1. Mn2PI (Cm), -3% uniaxial strain along [100]: SevenNet-0 (machine-learned potential) volume 21 Å^3/atom
2. InAl2As3 (I-4m2, no. 119): DFT (LDA) computed smallest direct gap 1.043 eV
3. SnMoS2Se2 (P3m1), +1.6% biaxial strain in the (0001) plane: r2SCAN+rVV10 electronic density of states near the Fermi level (within about 0.2 eV) 0.155 states/eV per atom
4. YGaN2 (P3m1, no. 156): DFT (LDA) Voigt–Reuss–Hill shear modulus 39.13 GPa, Young's modulus (Voigt–Reuss–Hill average) 107.3 GPa, elastic stiffness c11 200.4 GPa, elastic stiffness c12 97.70 GPa, elastic stiffness c13 114.6 GPa